We ran HISS on Cu4Ba3Sb4 [C2/m] and found that its density of electronic states g(E) within roughly 0.4 eV on either side of the Fermi level is 0.117 states/eV per atom. We ran SevenNet-l3i5 (machine-learned potential) on Ag at the Ti position (Ag_Ti) in rock salt titanium monocarbide [Fm-3m] (1 in 16) and found that its substitution energy is 6.5 eV. We ran HSE06 on the neutral Pd vacancy (V_Pd) in In3Pd2PtY3 [P31m] (27-atom cell, from the pure elements) (remark: doubtful: it includes the strain energy of another functional's geometry) and found that its formation enthalpy is 2.5 eV. When Li at the Ta position (Li_Ta) (6-fold site) in tantalum mononitride [P-62m] (1 in 18) is calculated with HSE06, the substitution energy is 2.1 eV. We ran HSE06 on the (100) surface of tetragonal BaO2 [I4/mmm] (3.8 Å film) and found that its IP is 4.9 eV. We ran HSE12s on AlGe13C2 [Cm] (close pair) (remark: doubtful: it includes the strain energy of another functional's geometry) and found that its pair interaction energy (negative = attractive) is 0.772 eV. When the (010) facet of sodium peroxide [Immm] (19.4 Å film) is calculated with HISS, the CBM depth below vacuum is 1.6 eV. We ran vdW-DF on the (110) facet of RhAgRb2Cl6 [Fm-3m] (14.0 Å film) (remark: doubtful: it includes the strain energy of another functional's geometry) and found that its specific surface energy is 0.4 J m⁻². When As substituting for Te (next to 1 Ti and 2 Zr) in a sheet of Zr3TiTe8 (1 in 24) is calculated with r²SCAN, the electron work function is 5.2 eV. We ran GGA-PBEsol on PdY2Ge2 [P4/mbm] and found that its C33 is 165.4 GPa, its C44 is 77.84 GPa, its VRH Poisson's ratio is 0.294, its isotropic aggregate V_P is 4.814 km/s, its v_t (polycrystal) is 2.598 km/s and its θ_D from elastic constants is 318.3 K. When neutral antisite Se on the Pb sublattice (Se_Pb) (site 1 of 2) in Pb4MgSe5 [C2/m] (30-atom cell, from the pure elements) is calculated with GGA-PBEsol (remark: doubtful: this method may have relaxed the cell to another structure than the given one), the formation enthalpy is 2.2 eV. When Na at the Al position (Na_Al) in calcium titanate-type magnesium aluminum oxide (12.5% Na) is calculated with MS1, the total magnetic moment per cell is 1.998 Bohr magnetons and the max. atomic spin moment m_s is 0.534 Bohr magnetons.